First-principles data

FeMn2TaC (space group P4/mmm) | DFT (r2SCAN) | modulus of the manganese nuclear quadrupole coupling e²Qq/h: 22.5 MHz | frequency of the uppermost Mn NQR line: 6.74 MHz | electric field gradient Vzz at Fe: -1.90 ×10²¹ V/m² | asymmetry parameter of the electric field gradient at Fe: 0.00 | electric field gradient Vzz at C: 0.56 ×10²¹ V/m² | asymmetry parameter of the electric field gradient at C: 0.00
CuBiCaSe3 (space group P2_1/m) | r2SCAN+rVV10 | modulus of the bismuth nuclear quadrupole coupling e²Qq/h: 135 MHz | frequency of the uppermost Bi NQR line: 22.2 MHz | electric field gradient Vzz at Cu: 2.15 ×10²¹ V/m² | asymmetry parameter of the electric field gradient at Cu: 0.21 | modulus of the copper nuclear quadrupole coupling e²Qq/h: 11.5 MHz | frequency of the uppermost Cu NQR line: 5.77 MHz
ZnAg2Cu (space group Imm2) | DFT (r2SCAN) | modulus of the zinc nuclear quadrupole coupling e²Qq/h: 2.38 MHz | frequency of the uppermost Zn NQR line: 0.707 MHz
C5H5BF4KNO (space group Pbcm) | r2SCAN+rVV10 | modulus of the boron nuclear quadrupole coupling e²Qq/h: 1.38 MHz | frequency of the uppermost B NQR line: 0.694 MHz | electric field gradient Vzz at O: -13.7 ×10²¹ V/m² | asymmetry parameter of the electric field gradient at O: 0.86 | modulus of the oxygen nuclear quadrupole coupling e²Qq/h: 8.50 MHz | frequency of the uppermost O NQR line: 2.30 MHz